Calculated properties

Q: What does GGA-PBEsol give for CsRbNbCl4Br2 (space group I-4m2) (-1.5% uniaxial strain along [001])?
A: The volume is 29.8 Å³ per atom.

Q: What does PET-OMat-S (machine-learned potential) give for MnPdN2 (space group I-42d, tetragonal)?
A: The shear modulus (Hill average) is 22.46 GPa, the Young's modulus (Hill average) is 64.93 GPa, the elastic constant C11 is 237.8 GPa, the elastic constant C12 is 191.2 GPa, the elastic constant C13 is 169.2 GPa and the elastic constant C33 is 245.8 GPa.

Q: What does DD-r2SCANH give for rorisite (CaFCl) ((001) in-plane biaxial strain of -2.4%)?
A: The theoretical smallest direct gap is 9.364 eV.

Q: What does GGA-PBEsol give for LiSmAu2P2 (space group P-3m1, trigonal)?
A: The density is 9.553 g/cm³, the mean distance to the nearest neighbour is 2.590 Å, the lattice constant a is 4.180 Å, the lattice constant c is 7.046 Å and the mean distance from the Au site to its 7 nearest neighbours is 2.683 Å.

Q: What does mTASK give for lead carbonate (space group Pmmn, orthorhombic) (remark: doubtful)?
A: The mean electron mass is 1.53 electron masses.

Task: estimate the PET-OMAD-S (machine-learned potential) result for TaMoN (space group P4/nmm, tetragonal) (-2% uniaxial strain parallel to [001]).
Answer: energy relative to the unstrained cell 7.514 meV/atom and uniaxial stress, positive in tension -9.953 GPa

Q: What does PET-MAD-S 1.6 (machine-learned potential) give for ZrMoSi2C4 (space group P3m1, trigonal) (P3m1 atomic arrangement with 10% mixed pairs)?
A: The energy of formation is 0.01 eV per atom.

Q: What does r2SCAN+D3(BJ) give for C10H6Ga2F4N4 (space group C2/m)?
A: The volume is 11.7 Å³ per atom.

Q: What does GGA-PBEsol give for Zr3MoRu2Si3 (space group Amm2, orthorhombic) (-0.5% uniaxial strain parallel to [001])?
A: The volume is 15.8 Å³ per atom.

Task: estimate the LDA result for NaAgTlPO4 (space group I-4, tetragonal).
Answer: mean electron mass 0.62 electron masses

Q: What does GGA-PBEsol give for BaTiP2 (space group R-3m, rhombohedral)?
A: The lowest optical phonon at the zone centre (negative if imaginary) is 113.8 cm⁻¹.

Task: estimate the LDA result for Zr3S2Se2Te2 (space group P-3m1, trigonal) (P-3m1 atomic arrangement with 0% mixed pairs) (remark: doubtful: it includes the strain energy of another functional's geometry).
Answer: energy relative to the P3m1 order with 33% unlike pairs -4.700 meV/atom

Task: estimate the r²SCAN result for ordered PbSe0.75Te0.25 (space group P4mm, tetragonal).
Answer: hole mass (harmonic mean over directions) 0.152 m_e

Q: What does r²SCAN give for La2Pd3CuGa4 (space group P-4m2, tetragonal) (-2.4% uniaxial strain parallel to [100])?
A: The density of states within about 0.2 eV of the Fermi level is 0.601 states/eV per atom and the uniaxial stress, positive in tension is -2.009 GPa.

Task: estimate the MACE-MPA-0 (machine-learned potential) result for Co6Sn5Al (space group Cmmm, orthorhombic) ((010) in-plane biaxial strain of +1.2%).
Answer: energy relative to the unstrained cell 1.792 meV/atom and mean in-plane stress, positive in tension 1.549 GPa

Task: estimate the PET-OMat-S (machine-learned potential) result for Zn2LaAuTe4 (space group P2/m, monoclinic).
Answer: lowest optical phonon at the zone centre (negative if imaginary) -64.68 cm⁻¹